Simulation summary

With r²SCAN, we obtain for triclinic RuCaO4 (P-1) (T/K = 600) a lattice thermal conductivity (a) of 1.9 W/(m K), a lattice thermal conductivity (b) of 1.7 W/(m K) and a lattice thermal conductivity (c) of 2.1 W/(m K).

Calculations on Sr3CoInO6 (R-3c) (at 600 K) with r²SCAN+U yield a lattice thermal conductivity (a) of 2.9 W/(m K), a lattice thermal conductivity (b) of 2.9 W/(m K) and a lattice thermal conductivity (c) of 4.7 W/(m K).

Calculations on orthorhombic Al2La2GeS8 (Cmc21) (T/K = 600) with r²SCAN yield a lattice thermal conductivity of 1.1 W/(m K), an isotopically pure lattice thermal conductivity of 1.1 W/(m K), a lattice thermal conductivity in 100 nm grains of 0.88 W/(m K), a lattice thermal diffusivity of 0.62 mm²/s, an isochoric heat capacity of 1.75 MJ/(m³ K) and a heat capacity weighted anharmonic linewidth percent of frequency of 3.6.

Calculations on wolframite-type TaGaO4 (T/K = 600) with r²SCAN yield a lattice thermal conductivity (a) of 5.1 W/(m K), a lattice thermal conductivity (b) of 3.5 W/(m K) and a lattice thermal conductivity (c) of 5.7 W/(m K).